DFT results

DFT-r2SCAN run on MgS2Zn [P3m1, no. 156] finished: formation energy per atom = -1.30 eV atom⁻¹
DFT-r2SCAN run on Co4Zn9 [I-43m, no. 217] finished: formation energy per atom = -0.05 eV atom⁻¹
DFT-r2SCAN run on Mo2Ti2V [I4/mmm, no. 139] finished: formation energy per atom = -0.03 eV atom⁻¹
r2SCAN+U+rVV10 run on Mg3NiO4 [I4/mmm, no. 139] finished: formation energy per atom = -2.61 eV atom⁻¹
DFT-r2SCAN run on Ba8CaNb4O24SrTi2 [R-3m, no. 166] finished: formation energy per atom = -3.25 eV atom⁻¹
r2SCAN+U run on Mg2O3Ti [P-3m1, no. 164] finished: formation energy per atom = -2.85 eV atom⁻¹
r2SCAN+U run on Nb2O9V4 [P3c1, no. 158] finished: formation energy per atom = -2.60 eV atom⁻¹
DFT-r2SCAN run on NiPt4S5 [P42/mmc, no. 131] finished: formation energy per atom = -0.51 eV atom⁻¹